Calculated properties

When Pb_In (site 2 of 2) in ordered In0.75Al0.25As0.5Sb0.5 (No. 38) (1-in-12 replacement) is calculated with MS0 (remark: doubtful: it includes the strain energy of another functional's geometry), the substitutional energy is 1.0 eV.
We ran hybrid DFT (HSE06) on the (10-10) surface of WRu5 (P-62m) (12.2 Å film) and found that its computed band gap is 0.0 eV.
When a (11-20) surface slab of RbMgCrBr6 (slab thickness of about 10 Å) is calculated with DFT-PBEsol, the maximum local spin moment is 2.860 Bohr magnetons.
When v_Ga^{0} (site 2 of 3) in In2Ga3AlSb6 (No. 6) (24-atom supercell, elemental reference states) is calculated with AM05 (remark: doubtful: it includes the strain energy of another functional's geometry), the ΔEf is 2.1 eV.